DFT results

We ran HSE06 on r²SCAN geometries on a hydroxyl's O at interstitial H (charge -1; with two electrons trapped on metals) in a-Ga-Zn-O (cation ratio Ga:Zn = 2:1) (remark: such values missed their lab check; a learned potential made the glass; some sites may ionize in a larger cell; some sites aren't minima in HSE06; most sites include a lasting rearrangement of the glass) and found that its mean magnitude of the ¹⁷O quadrupolar coupling constant C_Q over 34 sites is 5.89 MHz, its 34-site minimum of the magnitude of C_Q = eQV_zz/h for O-17 is 2.81 MHz, its largest absolute ¹⁷O quadrupole coupling constant C_Q among 34 sites is 7.72 MHz, its 1σ spread in the magnitude of C_Q(¹⁷O) across 34 sites is 1.18 MHz, its mean abs(C_Q) of ¹⁷O over 9 sites coordinated by 2 Ga is 6.62 MHz and its ¹⁷O C_Q magnitude (mean of the 7 sites with 1 Ga and 1 Zn neighbors) is 6.59 MHz.

When the O atom (of those within 4 Å) whose 1s level changes most at an O vacancy (charge +2) in a-In-Zn-O (cation ratio In:Zn = 1:1) is calculated with HSE06 on r²SCAN geometries (remark: such values missed their lab check; a learned potential made the glass; some sites aren't minima in HSE06; some sites include a lasting rearrangement of the glass), the mean magnitude of the ¹⁷O quadrupolar coupling constant C_Q over 32 sites is 3.32 MHz, the 32-site minimum of the magnitude of C_Q = eQV_zz/h for O-17 is 1.48 MHz, the largest absolute ¹⁷O quadrupole coupling constant C_Q among 32 sites is 7.28 MHz, the 1σ spread in the magnitude of C_Q(¹⁷O) across 32 sites is 1.40 MHz, the ¹⁷O C_Q magnitude (mean of the 9 sites with 2 In and 2 Zn neighbors) is 2.79 MHz and the mean abs(C_Q) of ¹⁷O over 4 sites coordinated by 3 In is 5.69 MHz.